Simulation summary

Calculations on Ba2EuSb2 (No. 164) with PBEsol yield a ΔEf of -0.97 eV/atom.
With r2SCANh, we obtain for CdHgZn2Te4 (No. 6) ((001) biaxial strain, ε = -2.4%) a theoretical Eg (direct) of 1.416 eV.
With PBEsol, we obtain for Ba2LaSbO6 (No. 148) ((0001) biaxial strain, ε = -1.5%) (remark: without LO-TO splitting) a highest optical phonon frequency at Γ of 726 1/cm.
With HSE06, we obtain for Bi3NbO7 (No. 20) (remark: doubtful) a hole effective mass (harmonic mean over directions) of 1.209 mₑ.